r²SCAN + spin-orbit coupling + Boltzmann transport run on L12 Rh3Ta (remark: the same calculation in r2SCAN missed its lab check) finished: λ_mfp at 295 K, from ρλ/ρe-ph = 11.8 nm, current-weighted electron MFP at 295 K = 13.8 nm
detailed balance with unit sticking on optB88-vdW//rev-vdW-DF2 run on Ta((CH3)3CN)(N(CH3)2)3 adsorbed on Si-terminated TaSi2(10-12) (remark: the same calculation in rev-vdW-DF2 missed its lab check on binding energies) finished: log10 of the desorption rate constant in s⁻¹ at 200 °C = -2.1, log10 of the desorption rate constant in s⁻¹ at 300 °C = 2.1, log10 of the desorption rate constant in s⁻¹ at 400 °C = 5.0
ωB97M-V//r²SCAN+rVV10 run on acetic acid adsorbed on bare monoclinic HfO2(-111), coverage 0.76 per nm², reacted: split into C2H3O2 (on Hf) and H (on O), 1 O-H bond opened (remark: other products may be lower) finished: reactive adsorption energy from the gas (negative if exothermic) = -3.10 eV
transition-state theory on r²SCAN+rVV10 run on amorphous SiO2 with 4.1 OH per nm², carrying the product of O-H* + WF6 → O-WF5* + HF, H2 adsorbed, 1.45 nm² cell (remark: not checked against measurements; one patch of a glass that a learned potential made; the reference surface relaxed to a lower form; the slab has a lower form) finished: log10 of the attempt frequency for molecular desorption in s⁻¹ at 250 °C = 12.5, log10(k_des/s⁻¹) for molecular desorption at 250 °C = 12.9, log10(k_des/s⁻¹) for molecular desorption at 350 °C = 12.8, log10(k_des/s⁻¹) for molecular desorption at 450 °C = 12.8
ωB97M-V/SMD//B3LYP-D4 with 12 explicit outer waters run on aqueous equilibrium [In(H2O)6]³⁺ + P2O7⁴⁻ ⇌ [In(HP2O7)(OH)(H2O)3]⁻ + 2 H2O, ligand, in any protonation state: pyrophosphate (remark: this method missed its lab check; the method's mean absolute error on like measurements is 1.8 log units) finished: log10 K_assoc at T = 25 °C = 13.3, ΔrG° at 25 °C = -76.1 kJ/mol
PBEsol run on HfO2 with the monoclinic P21/c structure, La acceptors on 18.8% of the cation sublattice, O-site vacancies (4.69%) providing charge compensation, fully relaxed, single Hf26La6O61 SQS (remark: not checked against measurements) finished: mean electronic dielectric constant = 4.84
rev-vdW-DF2 run on CH4 adsorbed on the Al-terminated Al3Ta(110) surface (remark: this method missed its lab check on binding energies) finished: harmonic ΔG_ads at 200 °C, 10 Pa = 0.67 eV, harmonic ΔG_ads at 300 °C, 10 Pa = 0.82 eV, harmonic ΔG_ads at 400 °C, 10 Pa = 0.96 eV
r²SCAN+rVV10 run on SiMe3F adsorbed on hydroxylated α-Al2O3(0001), with 15.3 bridging OH per nm², coverage 0.73 per nm², intact finished: E_def(surface) = 0.04 eV, energy cost of distorting the adsorbate from its free geometry to its adsorbed geometry = 0.02 eV, interaction energy of the strained adsorbate and surface in the distortion/interaction analysis = -0.58 eV, non-local van der Waals contribution to the adsorption energy = -0.27 eV
HSE06 on r²SCAN geometries run on amorphous InGaZnO4 (a-InGaZnO4), O atom (bonded to 3 In; 3.44 Å from the defect) at an O vacancy (charge 0; the missing O was bonded to 3 In and 1 Zn; nearest metals Zn at 1.6 Å, In at 1.6 Å, In at 2.3 Å, In at 2.5 Å and Ga at 3.6 Å) (remark: such values missed their lab check; a learned potential made the glass) finished: ¹⁷O quadrupole coupling C_Q (eQV_zz/h) = 4.99 MHz
a collision-limit estimate on CCSD(T)//PBE0-D3(BJ) run on gas-phase reaction In(OSiMe3)3 → In(OSiMe3)2 + OSiMe3 (remark: not checked against measurements) finished: log10 of the upper-bound first-order rate constant (s⁻¹) in the high-pressure limit at 200 °C = -21.1, log10 of the upper-bound first-order rate constant (s⁻¹) in the high-pressure limit at 300 °C = -13.7, log10 of the upper-bound first-order rate constant (s⁻¹) in the high-pressure limit at 400 °C = -8.5
ωB97M-V/SMD//B3LYP-D4 with 12 explicit outer waters run on reaction [Hf(OH)4(H2O)2] + HCO3⁻ + H⁺ ⇌ [Hf(CO3)(OH)2(H2O)3] + H2O in aqueous solution, ligand, in any protonation state: carbonate (remark: not checked against measurements, and ωB97M-V/SMD's mean absolute error on binding constants is 1.8 log units) finished: log K at 25 °C = 10.6, ΔrG° at 25 °C = -60.6 kJ/mol
r²SCAN+rVV10 run on shorted BaTiO3-based FeCAP (P4mm phase, (001) orientation) with Ag(001) electrodes, 16 cation planes thick, ending in TiO2 below and BaO above, fcc Ag strained to fit the film, abrupt single-domain model, polarized toward the top interface, planes counted from the interface that the polarization points away from (remark: not checked against measurements) finished: out-of-plane polar displacement of cations relative to anions in cation layer 1 = 0.17 Å, out-of-plane polar displacement of cations relative to anions in cation layer 2 = 0.09 Å, out-of-plane polar displacement of cations relative to anions in cation layer 3 = 0.16 Å, out-of-plane polar displacement of cations relative to anions in cation layer 4 = 0.13 Å, out-of-plane polar displacement of cations relative to anions in cation layer 5 = 0.15 Å, out-of-plane polar displacement of cations relative to anions in cation layer 6 = 0.12 Å